Simulation summary

Cu diffusion along the coincidence interface of Ru(0001) with Si-terminated 3C-SiC(111), matched at 4:3 surface cells, rotated by 30°, SiC strained by 1.4% and 1.4% by RPBE (remark: the same calculation in r2SCAN missed its lab check; an idealized interface; metastable, as the host can rebuild around the defect) → excess energy of interstitial or interstitialcy Cu over the most favorable Cu state there 2.72 eV